alpha-quartz SiO2 [P3221], S on O's site next to Zr on Si's site, net spin 1 μB at charge -1 and 0 μB at charge -2
functional: HSE
remark: it has rearranged away from the named sites; a lower electronic state was found; one vibration describes it poorly; such values missed their lab check
S_HR in charge state -1, from the geometry of charge state -2: 110
effective phonon energy ħΩ in charge state -1, along the -1/-2 configuration coordinate: 18 meV
S_HR in charge state -2, from the geometry of charge state -1: 76
effective phonon energy ħΩ in charge state -2, along the -1/-2 configuration coordinate: 27 meV
0 K emission peak width (FWHM) for capture of a VBM hole by the -2 charge state: 0.60 eV

zinc-blende AsGa [F4̄3m], interstitial Rh, net spin moment: 1 μB for charge 0, 0 μB for charge -1
functional: HSE
remark: one vibration describes it poorly; such values missed their lab check
S_HR in charge state 0, from the geometry of charge state -1: 42
effective phonon energy ħΩ in charge state 0, along the 0/-1 configuration coordinate: 9 meV
S_HR in charge state -1, from the geometry of charge state 0: 53
effective phonon energy ħΩ in charge state -1, along the 0/-1 configuration coordinate: 9 meV

β-N₄Si₃ [P6₃/m], C-on-N substitution complexed with interstitial H, N site with Si coordination number 3 and average bond distance 1.74 Å, supercell moment 1 μB for charge -1, 0 μB for charge -2, metastable atomic arrangement for charge -1
functional: DD-r2SCAN
remark: one charge is never the lowest (negative U); the pair isn't bound at some charges; one vibration describes it poorly; such values missed their lab check
S_HR in charge state -1, from the geometry of charge state -2: 7.6
effective phonon energy ħΩ in charge state -1, along the -1/-2 configuration coordinate: 216 meV
S_HR in charge state -2, from the geometry of charge state -1: 22
effective phonon energy ħΩ in charge state -2, along the -1/-2 configuration coordinate: 162 meV
0 K emission peak width (FWHM) for capture of a VBM hole by the -2 charge state: 0.53 eV

diamond cubic Si [Fd3̄m], As on a lattice site complexed with a Si interstitial, net spin moment: 0 μB for charge +1, 1 μB for charge 0
functional: HSE
remark: it has rearranged away from the named sites; one vibration describes it poorly; such values missed their lab check
S_HR in charge state +1, from the geometry of charge state 0: 22
effective phonon energy ħΩ in charge state +1, along the +1/0 configuration coordinate: 14 meV
S_HR in charge state 0, from the geometry of charge state +1: 24
effective phonon energy ħΩ in charge state 0, along the +1/0 configuration coordinate: 13 meV
PL FWHM (0 K, electron capture, initial charge +1): 0.07 eV
0 K emission peak width (FWHM) for capture of a VBM hole by the 0 charge state: 0.07 eV

C-type O₃Y₂, Ge-on-Y substitution, Y site with O coordination number 6 and average bond distance 2.28 Å, supercell moment 0 μB for charge -1, 1 μB for charge -2, metastable atomic arrangement for charge -1
functional: r²SCAN
remark: one vibration describes it poorly; such values missed their lab check
S_HR in charge state -1, from the geometry of charge state -2: 59
effective phonon energy ħΩ in charge state -1, along the -1/-2 configuration coordinate: 21 meV
effective phonon energy ħΩ in charge state -2, along the -1/-2 configuration coordinate: 20 meV

anatase TiO2 [I41/amd], N on O's site, net spin 2 μB at charge +3 and 1 μB at charge +2, in a metastable form at charge +3
functional: DD-r2SCAN
remark: one charge is never the lowest (negative U); one vibration describes it poorly; such values missed their lab check
S_HR in charge state +3, from the geometry of charge state +2: 52
effective phonon energy ħΩ in charge state +3, along the +3/+2 configuration coordinate: 26 meV
S_HR in charge state +2, from the geometry of charge state +3: 50
effective phonon energy ħΩ in charge state +2, along the +3/+2 configuration coordinate: 29 meV
PL FWHM (0 K, electron capture, initial charge +3): 0.49 eV

2H-AlN, Ca-on-Al substitution complexed with interstitial H, overall spin moment 0 μB when the defect charge is 0, 1 μB when it is -1, metastable arrangement when it is -1
functional: HSE
remark: one charge is never the lowest (negative U); one vibration describes it poorly; such values missed their lab check
S_HR in charge state 0, from the geometry of charge state -1: 23
effective phonon energy ħΩ in charge state 0, along the 0/-1 configuration coordinate: 154 meV
effective phonon energy ħΩ in charge state -1, along the 0/-1 configuration coordinate: 72 meV
0 K emission peak width (FWHM) for capture of a VBM hole by the -1 charge state: 1.06 eV

monoclinic HfO₂, Hf vacancy complexed with interstitial H, overall spin moment 0 μB when the defect charge is -1, 1 μB when it is -2, metastable arrangement when it is -2
functional: HSE
remark: one charge is never the lowest (negative U); one vibration describes it poorly; from an extrapolated curve; such values missed their lab check
S_HR in charge state -1, from the geometry of charge state -2: 34

4H-CSi, Ge-on-Si substitution complexed with interstitial H, cubic-like Si lattice site (k), N↑ − N↓ = 0 at charge +1 and 1 at charge 0 (moments in μB), local-minimum but not lowest-energy structure at charge +1
functional: HSE
remark: one charge is never the lowest (negative U); one vibration describes it poorly; from an extrapolated curve; such values missed their lab check
S_HR in charge state 0, from the geometry of charge state +1: 19

wurtzite ZnO [P63mc], In on Zn's site next to a vacancy of O, net spin 0 μB at charge +3 and 1 μB at charge +2, in a metastable form at charge +2
functional: DD-r2SCAN
remark: one charge is never the lowest (negative U); the pair isn't bound at some charges; one vibration describes it poorly; from an extrapolated curve; such values missed their lab check
S_HR in charge state +2, from the geometry of charge state +3: 79

β-Ga₂O₃, N-on-O substitution complexed with the Ga vacancy, Ga site: 4-fold O coordination, mean distance 1.84 Å, O site: 3-fold Ga coordination, mean distance 1.87 Å, net moment 0 μB (q = -2) and 1 μB (q = -3)
functional: HISS
remark: one charge is never the lowest (negative U); a lower electronic state was found; the pair isn't bound at some charges; one vibration describes it poorly; such values missed their lab check
S_HR in charge state -2, from the geometry of charge state -3: 37
effective phonon energy ħΩ in charge state -2, along the -2/-3 configuration coordinate: 67 meV
effective phonon energy ħΩ in charge state -3, along the -2/-3 configuration coordinate: 34 meV

wurtzite GaN [P63mc], O on N's site next to S on N's site, net spin 1 μB at charge +1 and 0 μB at charge 0
functional: HSE
remark: one charge is never the lowest (negative U); the pair isn't bound at some charges; one vibration describes it poorly; from an extrapolated curve; such values missed their lab check
S_HR in charge state 0, from the geometry of charge state +1: 30